Calculated properties

CeCsF4 in Pnma, orthorhombic; r2SCAN+U; field gradient Vzz (Cs) 8.60 ×10²¹ V/m²; field gradient's asymmetry (Cs) 0.95; quadrupole coupling size (Cs) 0.714 MHz; highest NQR line (Cs) 0.138 MHz